Calculated properties

r²SCAN run on the coincidence interface of Ir(111) with β-Si3N4(0001), matched at 25:3 surface cells, rotated by 30°, Si3N4 strained by 3.2% and 3.2% (remark: an idealized interface) finished: shortest Ir-N distance across the interface = 2.04 Å, shortest Ir-Si distance across the interface = 2.26 Å